Calculations on the formation of CH3O* and H* from CH3OH* on the Ir(111) slab with EtCp preadsorbed at a surface density of 1.9 nm⁻² (surface cell area 1.61 nm²) with harmonic transition-state theory on r²SCAN+rVV10//rev-vdW-DF2 (remark: the same calculation in rev-vdW-DF2 missed its lab check on clean surfaces' barriers) yield a log10 of the forward rate constant in s⁻¹ (200 °C) of 6.9, a log10 of the forward rate constant in s⁻¹ (300 °C) of 7.7, a log10 of the forward rate constant in s⁻¹ (400 °C) of 8.3 and a log10 of the backward rate constant in s⁻¹ (300 °C, per site at unit coverages) of 8.9.